Calculated properties

r2SCAN run on Nb3C3Sb (space group #123) finished: magnetic moment per atom = 0.00 Bohr magnetons per atom